## the reaction SiCl2(CH3)2* → SiCl2CH3* + CH3* on W(110)
harmonic transition-state theory on RPBE//rev-vdW-DF2 results
remark: a lower path, on which other bonds change too, may exist; the reactant is unbound in this method, so this means little
log10 of the forward rate coefficient in s⁻¹ at 200 °C: -0.1
log10 of the forward rate coefficient in s⁻¹ at 300 °C: 1.9
log10 of the forward rate coefficient in s⁻¹ at 400 °C: 3.4

## elementary step *AlCl + *H → *Al + *HCl over Ir(111)
harmonic transition-state theory on r²SCAN+rVV10//rev-vdW-DF2 results
remark: the same calculation in rev-vdW-DF2 missed its lab check on barriers; no saddle was found on the path
log10 of the forward rate coefficient in s⁻¹ per surface site at 200 °C, for unit coverages of the reactants: -11.5
log10 of the forward rate coefficient in s⁻¹ per surface site at 300 °C, for unit coverages of the reactants: -6.9
log10 of the forward rate coefficient in s⁻¹ per surface site at 400 °C, for unit coverages of the reactants: -3.7
log10 of the reverse reaction rate per site in s⁻¹ at unit coverages and 300 °C: 12.8

## MoO(C$_2$H$_5$)Cl$_3$* → MoOCl$_3$* + C$_2$H$_5$* on Mo(110)
harmonic transition-state theory on r²SCAN+rVV10//rev-vdW-DF2 results
remark: the same calculation in rev-vdW-DF2 missed its lab check on barriers; only an estimate, as no saddle converged
log10 of the forward rate coefficient in s⁻¹ at 200 °C: 10.4
log10 of the forward rate coefficient in s⁻¹ at 300 °C: 10.8
log10 of the forward rate coefficient in s⁻¹ at 400 °C: 11.1
log10 of the reverse reaction rate per site in s⁻¹ at unit coverages and 300 °C: -1.0

## C$_2$H$_2$(ads) → CHC(ads) + H(ads) on NiAl(110) with mixed Al/Ni termination
harmonic transition-state theory on rev-vdW-DF2 results
remark: this method missed its lab check on barriers
log10 of the forward rate coefficient in s⁻¹ at 200 °C: -0.3
log10 of the forward rate coefficient in s⁻¹ at 300 °C: 2.1
log10 of the forward rate coefficient in s⁻¹ at 400 °C: 3.8
log10 of the reverse reaction rate per site in s⁻¹ at unit coverages and 300 °C: 4.8
log10 of the probability of reaction per surface impingement from the gas at 300 °C: 0.0